| Crystal | Case | Functional | Remark | Spin population summed over all Al atoms [electrons] | Spin population summed over all H atoms [electrons] | Spin population summed over all O atoms [electrons] | Spin population summed over all Si atoms [electrons] |
|---|---|---|---|---|---|---|---|
| α-alumina | complex formed by a Si substitutional on Al and a H interstitial (Si_{Al}–H_{i}), +1 charge state, S = 1/2, symmetry close to C1 | HSE06 hybrid DFT | this charge is never the stable one | 0.01 | 0.66 | 0.32 | 0.00 |